Calculated properties

Crystal & Space group & System & Method & Result & measured \\
\hline
Ti2Ta2AlC3 & R-3m, rhombohedral & - & r2SCAN meta-GGA & density 8.85 g/cm³; energy relative to the most stable decomposition products 4 meV/atom; cohesive energy per atom 7.29 eV/atom; electronic density of states at the Fermi level N(EF) 0.24 per eV per atom & - \\
TbYSb2 & P-3m1, trigonal & - & r2SCAN+rVV10 & formation energy -1.32 eV/atom & - \\
MgSeO3 & C2/c, monoclinic & - & r2SCAN meta-GGA & mean specific surface energy of the Wulff polyhedron 0.50 J/m^2; fraction of the Wulff shape covered by the predominant {hkl} family 34 %; flatness of the minimum-surface-energy crystal shape 1.45; elongation of the Wulff shape 1.26; equilibrium crystal shape (ECS) sphericity Ψ 0.86; formation energy E_f of 5 nm NPs -1.731 eV/atom & - \\
Cs2Ti9Pb5Bi6 & Fmmm, orthorhombic & - & r2SCAN+rVV10 & formation energy -0.29 eV/atom & - \\
La2Zr2O7 & Fd-3m, cubic & - & BEEF-vdW & density 5.88 g/cm³; energy relative to the most stable decomposition products -53 meV/atom & density 6.0941 g/cm³ (pyrochlore, ceramic, theoretical density from XRD cell, X-ray lattice parameter) \\
CsGaTe2 & C2/c & (001) surface & r2SCAN meta-GGA & semilocal IP 4.39 eV; semi-local DFT electron affinity (EA) 2.61 eV & - \\
Mn2Rh2Sb & P-4m2 & - & r2SCAN meta-GGA & G 38 GPa; Young modulus 104 GPa & - \\
monoclinic BiScO3 & - & - & G0W0 with spin-orbit coupling & calculated electronic band gap 3.96 eV & - \\